Calculated properties

Crystal & Space group & System & Functional & Remark & Energy relative to the Pm ordering with 46% unlike pairs [meV atom⁻¹] \\
\hline
HfTiZr2O2 & P1 & - & HSE06 & doubtful: it includes the strain energy of another functional's geometry & -1.581 \\
monoclinic Ni$_{2}$Fe$_{2}$Co$_{2}$Pd & #6 & ordering with Pm symmetry, 42% of pairs unlike & MACE-MPA-0 (machine-learned potential) & - & 3.243 \\
monoclinic As$_{2}$TeSeBr$_{2}$ & #8 & - & PET-OMat-S (machine-learned potential) & doubtful: it includes the strain energy of another functional's geometry & 103.4 \\
Al4NP2Sb & Amm2 & Pm order with 62% unlike pairs & AM05 & doubtful: it includes the strain energy of another functional's geometry & 28.22 \\